Calculated properties

[HSE06+SOC] SrCl2·6H2O (P321, #150), n-type conduction: S (600 K, doping 1e+18 cm⁻³) = -484 μV K⁻¹, S (600 K, doping 1e+19 cm⁻³) = -289 μV K⁻¹, S (600 K, doping 1e+20 cm⁻³) = -117 μV K⁻¹